Th2NiC2 in I4/mmm; the RPA on formation and cohesion (on r2SCAN's orbitals); RPA formation energy: -0.43 eV/atom
Rh5Ge3 in Pbam; the RPA on formation and cohesion (on r2SCAN's orbitals); RPA formation energy: -0.46 eV/atom; E_coh (RPA): 5.45 eV/atom